Simulation summary

| crystal | system | functional | remark | result |
|---|---|---|---|---|
| (100) surface of Si₀.₅Ge₀.₅ whose dimers each carry OH on silicon and H on germanium, on alternate sides of the row | etch step (*Ge)(*GeH)(*Si)Si(OH) + HF(g) + H2O(g) → (*Ge)(*GeH)(*Si)SiF + H2O(g) + H2O(g) (HF replacing OH, with H2O as the proton's relay), at the Si that starts bonded to O at 1.66, Si at 2.36, Ge at 2.40 and Ge at 2.47 Å, whose 1.66 Å bond breaks, 1.22 nm² cell | r²SCAN+rVV10 | not checked against measurements; one random arrangement of the alloy | total adsorption energy of the two co-adsorbed reactants (negative for exothermic adsorption) -1.34 eV; ΔE (separated reactants → separated products) -0.40 eV; reaction energy from separated reactants to adsorbed products -1.25 eV; ΔE_des for removal of both gas-phase products 0.85 eV |
| amorphous SiO2 with 4.1 Si-CH3 per nm² | etch step (*O)3Si(CH3) + HF(g) + H2O(g) → (*O)3SiF + CH4(g) + H2O(g) (HF replacing CH3, with H2O as the proton's relay), at a site where one Si atom starts bonded to O at 1.62, O at 1.64, O at 1.67, C at 1.85 Å, 1.45 nm² cell | ωB97M-V//r²SCAN+rVV10 | not checked against measurements; one patch of a glass that a learned potential made; one site of one small amorphous model | total adsorption energy of both molecules before reaction, negative if bound -0.93 eV |
| Si(111), with one H on each top Si atom | etch step (*Si)SiF3 + HF(g) + H2O(g) → *SiH + H2O(g) + SiF4(g) (HF breaking the last Si-Si back bond, with H2O as the proton's relay; once the site has reacted with 2 HF), 1.15 nm² cell | r²SCAN+rVV10 | not checked against measurements | total adsorption energy of both molecules before reaction, negative if bound -0.81 eV; lowest reaction energy found among the sites, separated reactants to separated products -1.73 eV; reaction energy from the separated reactants to the adsorbed products, before desorption -1.53 eV |
| H-terminated Ge(100)-(2×1) (one H per dimer atom) | etch step (*Ge)GeF3 + HF(g) + H2O(g) → *GeH + GeF4(g) + H2O(g) (HF breaking the last Ge-Ge back bond, with H2O as the proton's relay; once the site has reacted with 2 HF), 1.28 nm² cell | HSE06-D3(BJ)//r²SCAN+rVV10 | not checked against measurements | total adsorption energy of the two co-adsorbed reactants (negative for exothermic adsorption) -0.95 eV |
| beta-Si₃N₄ (0001) surface bearing 6.0 NH₂ and 6.0 NH per nm² | etch step (*N)2(*NH)Si(NH2) + HF(g) + NH3(g) → (*N)(*NH)SiF(NH2) + *NH + NH3(g) (HF breaking the Si-N back bond (to *N), with NH3 as the proton's relay), 1.50 nm² cell | ωB97M-V//r²SCAN+rVV10 with a CCSD(T) cluster correction | not checked against measurements | total adsorption energy of both molecules before reaction, negative if bound -1.02 eV |
| fluorinated anatase TiO2(101), with 5.2 terminal F and 5.2 bridging F per nm² | etch step *TiF2 + *O + HF(g) + H2O(g) → *TiF2-F + *O-H + H2O(g) (HF splitting its H-F bond over TiF2 and O, with H2O as the proton's relay), 1.16 nm² cell | HSE06-D3(BJ)//r²SCAN+rVV10 | not checked against measurements | total adsorption energy of both molecules before reaction, negative if bound -0.67 eV; ΔE_rxn (separated reactants → separated products) 0.75 eV |
| hydroxylated m-HfO₂(001) (7.6 bridging OH nm⁻²) | etch step *Hf + *OH + HF(g) + H2O(g) → *Hf-F + H2O(g) + H2O(g) (HF turning OH into H2O, with H2O as the proton's relay), 1.06 nm² cell | rev-vdW-DF2//r²SCAN+rVV10 | not checked against measurements | total adsorption energy of both molecules before reaction, negative if bound -1.47 eV; ΔE_rxn (separated reactants → separated products) 0.10 eV; reaction energy from the separated reactants to the adsorbed products, before desorption -1.56 eV |
| GaN(10-10) passivated with a single OH on every outermost Ga and a single H on every outermost N | etch step *Ga + *OH + HCl(g) + H2O(g) → *Ga-Cl + H2O(g) + H2O(g) (HCl turning OH into H2O, with H2O as the proton's relay), 0.99 nm² cell | HSE06-D3(BJ)//r²SCAN+rVV10 | not checked against measurements | total adsorption energy of the two co-adsorbed reactants (negative for exothermic adsorption) -1.07 eV; ΔE (separated reactants → separated products) -0.66 eV; reaction energy from separated reactants to adsorbed products -1.52 eV; ΔE_des for removal of both gas-phase products 0.86 eV |